{"compound": "cubic PaOs2", "space_group": "Fd-3m, #227", "method": "r²SCAN", "transport spin polarization (negative if minority spins dominate) [%]": 0.0, "minimum plasma frequency over all directions [eV]": 3.80, "highest Drude plasma frequency along any direction [eV]": 3.80, "ρ0λ [10⁻¹⁶ Ω m²]": 8.4, "minimum ρλ over the transport axes [10⁻¹⁶ Ω m²]": 8.4, "ρλ along the worst axis [10⁻¹⁶ Ω m²]": 8.4}
{"compound": "tetragonal SrAg2Bi2", "space_group": "P4/nmm, #129", "method": "PBE", "transport spin polarization (negative if minority spins dominate) [%]": 0.0, "ωp,mid/ωp,min": 2.7}
{"compound": "hexagonal La2RuI", "space_group": "P63/mmc, #194", "method": "r²SCAN+rVV10", "transport spin polarization (negative if minority spins dominate) [%]": 0.0, "root mean square Fermi velocity [10⁵ m/s]": 4.48, "minimum plasma frequency over all directions [eV]": 1.71, "ρ0λ [10⁻¹⁶ Ω m²]": 25.8, "minimum ρλ over the transport axes [10⁻¹⁶ Ω m²]": 19.7, "ρλ along the worst axis [10⁻¹⁶ Ω m²]": 68.4}
{"compound": "tetragonal HfNb2H4", "space_group": "I41/a, #88", "method": "r²SCAN", "transport spin polarization (negative if minority spins dominate) [%]": 0.0, "minimum plasma frequency over all directions [eV]": 3.21, "highest Drude plasma frequency along any direction [eV]": 3.82, "ρ0λ [10⁻¹⁶ Ω m²]": 14.9, "minimum ρλ over the transport axes [10⁻¹⁶ Ω m²]": 13.4, "ρλ along the worst axis [10⁻¹⁶ Ω m²]": 19.4}
{"compound": "KTi3Bi3Te", "space_group": "Fmm2", "method": "r²SCAN", "transport spin polarization (negative if minority spins dominate) [%]": 0.0, "minimum plasma frequency over all directions [eV]": 0.44, "highest Drude plasma frequency along any direction [eV]": 2.47, "ρ0λ [10⁻¹⁶ Ω m²]": 40.2, "minimum ρλ over the transport axes [10⁻¹⁶ Ω m²]": 27.2, "ρλ along the worst axis [10⁻¹⁶ Ω m²]": 805.7}
{"compound": "hexagonal Ni3GeTe2", "space_group": "P63/mmc, #194", "method": "r²SCAN+rVV10", "transport spin polarization (negative if minority spins dominate) [%]": 0.0, "root mean square Fermi velocity [10⁵ m/s]": 4.28, "minimum plasma frequency over all directions [eV]": 1.92, "ρ0λ [10⁻¹⁶ Ω m²]": 15.3, "minimum ρλ over the transport axes [10⁻¹⁶ Ω m²]": 11.2, "ρλ along the worst axis [10⁻¹⁶ Ω m²]": 58.6}
{"compound": "hexagonal Hf6FeSb2", "space_group": "P-62m, #189", "method": "r²SCAN", "transport spin polarization (negative if minority spins dominate) [%]": 41, "minimum plasma frequency over all directions [eV]": 1.56, "highest Drude plasma frequency along any direction [eV]": 4.44, "ρ0λ [10⁻¹⁶ Ω m²]": 20.6, "minimum ρλ over the transport axes [10⁻¹⁶ Ω m²]": 9.2, "ρλ along the worst axis [10⁻¹⁶ Ω m²]": 53.9}
{"compound": "Ti2Mo3Si3", "space_group": "Fmm2", "method": "r²SCAN+rVV10", "transport spin polarization (negative if minority spins dominate) [%]": 0.0, "Fermi velocity vF [10⁵ m/s]": 1.91, "minimum plasma frequency over all directions [eV]": 1.67, "ρ0λ [10⁻¹⁶ Ω m²]": 25.9, "minimum ρλ over the transport axes [10⁻¹⁶ Ω m²]": 18.7, "ρλ along the worst axis [10⁻¹⁶ Ω m²]": 34.7}
{"compound": "tetragonal Y2Mg2Ru", "space_group": "I4/mmm, #139", "method": "r²SCAN", "transport spin polarization (negative if minority spins dominate) [%]": 0.0, "minimum plasma frequency over all directions [eV]": 4.08, "highest Drude plasma frequency along any direction [eV]": 5.11, "ρ0λ [10⁻¹⁶ Ω m²]": 16.2, "minimum ρλ over the transport axes [10⁻¹⁶ Ω m²]": 11.6, "ρλ along the worst axis [10⁻¹⁶ Ω m²]": 20.2}
{"compound": "orthorhombic ThPdGa2", "space_group": "Cmcm, #63", "method": "r²SCAN", "transport spin polarization (negative if minority spins dominate) [%]": 0.0}
{"compound": "orthorhombic ZrIrSi", "space_group": "Pnma, #62", "method": "r²SCAN", "transport spin polarization (negative if minority spins dominate) [%]": 0.0, "minimum plasma frequency over all directions [eV]": 2.41, "highest Drude plasma frequency along any direction [eV]": 3.33, "ρ0λ [10⁻¹⁶ Ω m²]": 18.6, "minimum ρλ over the transport axes [10⁻¹⁶ Ω m²]": 15.3, "ρλ along the worst axis [10⁻¹⁶ Ω m²]": 26.0}
{"compound": "hexagonal Nb2V3Ga", "space_group": "P63/mmc, #194", "method": "r²SCAN", "transport spin polarization (negative if minority spins dominate) [%]": 0.0, "minimum plasma frequency over all directions [eV]": 3.46, "highest Drude plasma frequency along any direction [eV]": 3.55, "ρ0λ [10⁻¹⁶ Ω m²]": 11.4, "minimum ρλ over the transport axes [10⁻¹⁶ Ω m²]": 11.1, "ρλ along the worst axis [10⁻¹⁶ Ω m²]": 12.3}
{"compound": "ScHf2Sb", "space_group": "I-4", "method": "r²SCAN", "transport spin polarization (negative if minority spins dominate) [%]": 0.0, "minimum plasma frequency over all directions [eV]": 1.28, "highest Drude plasma frequency along any direction [eV]": 2.29, "ρ0λ [10⁻¹⁶ Ω m²]": 33.2, "minimum ρλ over the transport axes [10⁻¹⁶ Ω m²]": 18.9, "ρλ along the worst axis [10⁻¹⁶ Ω m²]": 53.6}
{"compound": "hexagonal LuYB4", "space_group": "P6/mmm, #191", "method": "r²SCAN", "transport spin polarization (negative if minority spins dominate) [%]": 0.0, "minimum plasma frequency over all directions [eV]": 4.86, "highest Drude plasma frequency along any direction [eV]": 5.57, "ρ0λ [10⁻¹⁶ Ω m²]": 11.9, "minimum ρλ over the transport axes [10⁻¹⁶ Ω m²]": 10.7, "ρλ along the worst axis [10⁻¹⁶ Ω m²]": 15.2}
{"compound": "Rh3Pb2S2", "space_group": "R-3m", "method": "r²SCAN", "transport spin polarization (negative if minority spins dominate) [%]": 0.0, "minimum plasma frequency over all directions [eV]": 2.60, "highest Drude plasma frequency along any direction [eV]": 2.81, "ρ0λ [10⁻¹⁶ Ω m²]": 23.0, "minimum ρλ over the transport axes [10⁻¹⁶ Ω m²]": 21.4, "ρλ along the worst axis [10⁻¹⁶ Ω m²]": 26.7}
{"compound": "monoclinic hafnium tritelluride (HfTe3)", "space_group": "P21/m, #11", "method": "r²SCAN+rVV10", "transport spin polarization (negative if minority spins dominate) [%]": 0.0, "root mean square Fermi velocity [10⁵ m/s]": 6.90, "minimum plasma frequency over all directions [eV]": 0.79, "ρ0λ [10⁻¹⁶ Ω m²]": 30.1, "minimum ρλ over the transport axes [10⁻¹⁶ Ω m²]": 13.7, "ρλ along the worst axis [10⁻¹⁶ Ω m²]": 320.7}